Computed values

Q: What does r2SCAN give for the point defect F_i in cubic Zr3Zn2O in P4132?
A: The E_bind (single F interstitial) is 2.65 eV, the relaxation volume of one F interstitial is 12.1 Å3 and the change in total magnetization of the cell upon insertion of one F atom is -0.86 Bohr magnetons.

Task: estimate the r2SCAN result for the point defect F_i in rhombohedral Sc8ZrN6 in R-3.
Answer: E_bind (single F interstitial) 5.41 eV, relaxation volume of one F interstitial -0.4 Å3 and change in total magnetization of the cell upon insertion of one F atom 0.00 Bohr magnetons